{"compound": "ThMn2Si2 (thorium manganese silicide)", "space_group": "I4/mmm, no. 139", "system": "(102)-oriented surface", "method": "r²SCAN", "specific surface energy [J m-2]": 1.68}
{"compound": "Y2Zn5Si (yttrium zinc silicide)", "space_group": "P21/m, no. 11", "system": "(100)-oriented surface", "method": "r2SCAN+rVV10", "specific surface energy [J m-2]": 1.50}
{"compound": "LuIn3Al8Sb12", "space_group": "P1", "system": "(101) surface", "method": "r²SCAN", "specific surface energy [J m-2]": 0.57}
{"compound": "K3LiPtO4", "space_group": "C2/c", "system": "(010) surface", "method": "r²SCAN", "specific surface energy [J m-2]": 0.35}
{"compound": "Rb-Co-Ni-Al compound RbCoNiAl9", "space_group": "P-6m2, no. 187", "system": "(20-21)-oriented surface, ISPIN = 1", "method": "r²SCAN", "specific surface energy [J m-2]": 1.22}
{"compound": "ScNi4Sn", "space_group": "F-43m", "system": "(100) surface, no spin", "method": "r²SCAN", "specific surface energy [J m-2]": 1.76}
{"compound": "Fe-Co compound Fe11Co5", "space_group": "P4/mmm, no. 123", "system": "(201)-oriented surface", "method": "r²SCAN", "specific surface energy [J m-2]": 2.84}
{"compound": "Hf6N (hafnium nitride)", "space_group": "P-31c, no. 163", "system": "(2-1-12)-oriented surface", "method": "r²SCAN", "specific surface energy [J m-2]": 2.16}
{"compound": "Co-Pd compound Co3Pd", "space_group": "P63/mmc, no. 194", "system": "(10-10)-oriented surface", "method": "r²SCAN", "specific surface energy [J m-2]": 1.91}
{"compound": "Y-Mg-Ag compound YMg10Ag2", "space_group": "Fmmm, no. 69", "system": "(111)-oriented surface", "method": "r²SCAN", "specific surface energy [J m-2]": 0.91}
{"compound": "Ba-Mg-Al compound BaMg11Al", "space_group": "C2/m, no. 12", "system": "(111)-oriented surface", "method": "r²SCAN", "specific surface energy [J m-2]": 0.79}
{"compound": "Cs2NaGdI6 (cesium sodium gadolinium iodide)", "space_group": "Fm-3m, no. 225", "system": "(210)-oriented surface", "method": "r²SCAN", "specific surface energy [J m-2]": 0.16}
{"compound": "Ta2AlC (tantalum aluminum carbide)", "space_group": "P63/mmc, no. 194", "system": "(10-11)-oriented surface", "method": "DFT-LDA", "specific surface energy [J m-2]": 2.80}
{"compound": "Sr4Hf3GeO12", "space_group": "P-1", "system": "(100) surface", "method": "r²SCAN", "specific surface energy [J m-2]": 1.42}
{"compound": "AgMgGaSe3 (silver magnesium gallium selenide)", "space_group": "C2221, no. 20", "system": "(011)-oriented surface", "method": "r2SCAN+rVV10", "specific surface energy [J m-2]": 0.53}
{"compound": "Mg8Hg3PdS12", "space_group": "P1", "system": "(11-1) surface", "method": "r²SCAN", "specific surface energy [J m-2]": 0.52}
{"compound": "ordered Nb3In0.5Al0.5", "space_group": "Pm-3, no. 200", "system": "(201)-oriented surface", "method": "r²SCAN", "specific surface energy [J m-2]": 2.06}
{"compound": "Sc-Hf compound ScHf", "space_group": "P-6m2, no. 187", "system": "(0001)-oriented surface", "method": "r²SCAN", "specific surface energy [J m-2]": 1.62}
{"compound": "Ho4Pd3AgAs4", "space_group": "Pm", "system": "(210) surface", "method": "r²SCAN", "specific surface energy [J m-2]": 0.87}
{"compound": "Zn-Sn-Bi compound ZnSnBi2", "space_group": "I-42d, no. 122", "system": "(001)-oriented surface", "method": "r2SCAN+rVV10", "specific surface energy [J m-2]": 0.59}
{"compound": "α-ThC2", "system": "(10-1)-oriented surface", "method": "r2SCAN+rVV10", "specific surface energy [J m-2]": 1.25}
{"compound": "Li-In-Bi compound Li2InBi", "space_group": "Fm-3m, no. 225", "system": "(111)-oriented surface", "method": "r2SCAN+rVV10", "remark": "perhaps lowered by a distortion", "specific surface energy [J m-2]": 0.52}
{"compound": "Al5As3Se3", "space_group": "Pmm2, no. 25", "system": "(132)-oriented surface", "method": "r²SCAN", "specific surface energy [J m-2]": 0.73}
{"compound": "La3Au7Ge4 (lanthanum gold germanide)", "space_group": "C2/m, no. 12", "system": "(010)-oriented surface", "method": "r²SCAN", "specific surface energy [J m-2]": 0.90}
{"compound": "Er-Ni-Ir compound ErNiIr", "space_group": "Imma, no. 74", "system": "(011)-oriented surface, ISPIN = 1", "method": "r²SCAN", "specific surface energy [J m-2]": 2.04}
{"compound": "Sc6ZnTe2 (scandium zinc telluride)", "space_group": "Pnma, no. 62", "system": "(100)-oriented surface", "method": "r2SCAN+rVV10", "specific surface energy [J m-2]": 0.99}
{"compound": "Ti6O2N", "space_group": "P-31m, no. 162", "system": "(11-22)-oriented surface", "method": "r²SCAN", "specific surface energy [J m-2]": 2.23}
{"compound": "Ra8In8O19 (radium indium oxide)", "space_group": "Cm, no. 8", "system": "(010)-oriented surface", "method": "r²SCAN", "remark": "perhaps lowered by a distortion", "specific surface energy [J m-2]": 1.02}
{"compound": "Nb2Ir2GeSi", "space_group": "P21/c, no. 14", "system": "(101)-oriented surface", "method": "r²SCAN", "specific surface energy [J m-2]": 2.08}
{"compound": "P", "space_group": "C2/m, no. 12", "system": "(310)-oriented surface", "method": "r2SCAN+rVV10", "specific surface energy [J m-2]": 0.14}
{"compound": "K6MgO4 (potassium magnesium oxide)", "space_group": "P63mc, no. 186", "system": "(10-10)-oriented surface", "method": "r2SCAN+rVV10", "specific surface energy [J m-2]": 0.41}
{"compound": "Tm3CdN", "space_group": "Pm-3m", "system": "(100) surface", "method": "r²SCAN", "specific surface energy [J m-2]": 1.25}